First-principles data

formula; case; functional; remark; result
reaction Ir(acac)(CO)* → Ir(acac)* + CO* on Ir(211); acac: acetylacetonate; harmonic transition-state theory on r2SCAN+rVV10//rev-vdW-DF2; the same calculation in rev-vdW-DF2 missed its lab check on barriers; "log10 of the forward rate constant in s⁻¹ (200 °C) 11.4; log10 of the forward rate constant in s⁻¹ (300 °C) 11.7; log10 of the forward rate constant in s⁻¹ (400 °C) 11.9; log10 of the backward rate constant in s⁻¹ (300 °C, per site at unit coverages) 7.8"
surface reaction CH₂CH_ads → CH₂C_ads + H_ads on single-crystal Mo(110); -; harmonic transition-state theory on r2SCAN+rVV10//rev-vdW-DF2; the same calculation in rev-vdW-DF2 missed its lab check on barriers; "log10 of the forward rate constant in s⁻¹ (200 °C) 6.8; log10 of the forward rate constant in s⁻¹ (300 °C) 7.9; log10 of the forward rate constant in s⁻¹ (400 °C) 8.8; log10 of the backward rate constant in s⁻¹ (300 °C, per site at unit coverages) 4.6"
the reaction Ru(C2H5)* → Ru* + C2H5* on Ru(0001); -; harmonic transition-state theory on optB88-vdW//rev-vdW-DF2; the same calculation in rev-vdW-DF2 missed its lab check on barriers; "log10 of the forward rate constant in s⁻¹ (200 °C) 6.7; log10 of the forward rate constant in s⁻¹ (300 °C) 7.6; log10 of the forward rate constant in s⁻¹ (400 °C) 8.3; log10 of the backward rate constant in s⁻¹ (300 °C, per site at unit coverages) 9.3"
reaction Ti(cyclo[CCHCHCHCHCH])(C6H6)* → Ti(C6H6)* + cyclo[CCHCHCHCHCH]* on Si-terminated C49-TiSi2(021) (axes a < c < b); -; harmonic transition-state theory on RPBE//rev-vdW-DF2; -; "log10 of the forward rate constant in s⁻¹ (200 °C) 10.3; log10 of the forward rate constant in s⁻¹ (300 °C) 10.9; log10 of the forward rate constant in s⁻¹ (400 °C) 11.3; log10 of the backward rate constant in s⁻¹ (300 °C, per site at unit coverages) -0.4"
the reaction CH2NH2* → CH2NH* + H* on Rh(111); -; harmonic transition-state theory on optB88-vdW//rev-vdW-DF2; the same calculation in rev-vdW-DF2 missed its lab check on barriers; "log10 of the forward rate constant in s⁻¹ (200 °C) 0.4; log10 of the forward rate constant in s⁻¹ (300 °C) 2.6; log10 of the forward rate constant in s⁻¹ (400 °C) 4.1; log10 of the backward rate constant in s⁻¹ (300 °C, per site at unit coverages) 2.6"
Ta(CH₃)Cl* → Ta(CH₃)* + Cl* on the N-terminated ε-TaN(101̄1) surface; -; harmonic transition-state theory on RPBE//rev-vdW-DF2; -; "log10 of the forward rate constant in s⁻¹ (200 °C) 6.7; log10 of the forward rate constant in s⁻¹ (300 °C) 8.0; log10 of the forward rate constant in s⁻¹ (400 °C) 8.9; log10 of the backward rate constant in s⁻¹ (300 °C, per site at unit coverages) 7.4"
transfer of one fluorine atom from adsorbed Mo(NH₃)F to the Mo/N-terminated β-Mo₂N(001) surface to leave adsorbed Mo(NH₃); -; harmonic transition-state theory on optB88-vdW//rev-vdW-DF2; the same calculation in rev-vdW-DF2 missed its lab check on barriers; "log10 of the forward rate constant in s⁻¹ (200 °C) 7.2; log10 of the forward rate constant in s⁻¹ (300 °C) 8.1; log10 of the forward rate constant in s⁻¹ (400 °C) 8.7"
CH₂* dissociation to CH* + H* on Si-terminated PtSi(011) (cell axes ordered b < a < c); -; harmonic transition-state theory on RPBE//rev-vdW-DF2; -; "log10 of the forward rate constant in s⁻¹ (200 °C) -4.8; log10 of the forward rate constant in s⁻¹ (300 °C) -1.6; log10 of the forward rate constant in s⁻¹ (400 °C) 0.6"
the reaction Al(C2H5)3* + TiF4* → Al(C2H5)3F* + TiF3* on Al-terminated γ-TiAl(110); -; harmonic transition-state theory on optB88-vdW//rev-vdW-DF2; "the same calculation in rev-vdW-DF2 missed its lab check on barriers; only an estimate, as no saddle converged"; "log10 of the forward rate constant in s⁻¹ (200 °C, per site at unit coverages) 5.5; log10 of the forward rate constant in s⁻¹ (300 °C, per site at unit coverages) 6.8; log10 of the forward rate constant in s⁻¹ (400 °C, per site at unit coverages) 7.8"
the reaction Si(CH3)(OC(CH3)(CHC(CH3)(O)))* → SiOC(CH3)(CHC(CH3)(O))* + CH3* on Cu(111); -; harmonic transition-state theory on optB88-vdW//rev-vdW-DF2; the same calculation in rev-vdW-DF2 missed its lab check on barriers; "log10 of the forward rate constant in s⁻¹ (200 °C) -2.2; log10 of the forward rate constant in s⁻¹ (300 °C) 0.5; log10 of the forward rate constant in s⁻¹ (400 °C) 2.5; log10 of the backward rate constant in s⁻¹ (300 °C, per site at unit coverages) 10.8"
surface reaction NH₃* + Br* ⟶ NH₂* + HBr* on the Al/Sc-terminated Al₃Sc(111) slab; -; harmonic transition-state theory on r2SCAN+rVV10//rev-vdW-DF2; the same calculation in rev-vdW-DF2 missed its lab check on barriers; "log10 of the forward rate constant in s⁻¹ (200 °C, per site at unit coverages) -4.4; log10 of the forward rate constant in s⁻¹ (300 °C, per site at unit coverages) -1.6; log10 of the forward rate constant in s⁻¹ (400 °C, per site at unit coverages) 0.3; log10 of the backward rate constant in s⁻¹ (300 °C, per site at unit coverages) 10.8"
reaction Si2H6* → 2 SiH3* on Si-terminated tetragonal MoSi2(112) precovered with 7.3 O per nm²; slab area 1.24 × 10⁻¹⁴ cm² per cell; harmonic transition-state theory on rev-vdW-DF2; "this method missed its lab check on clean surfaces' barriers; the surface itself rearranges; the layer rearranges into a lower form than its reference; the layer has a lower arrangement that the search missed; counts from the reactant's rearranged layer; may include a further rebuilding of the surface; DFT didn't follow the whole path"; "log10 of the forward rate constant in s⁻¹ (200 °C) 6.8; log10 of the forward rate constant in s⁻¹ (300 °C) 7.7; log10 of the forward rate constant in s⁻¹ (400 °C) 8.3; log10 of the backward rate constant in s⁻¹ (300 °C, per site at unit coverages) -6.7"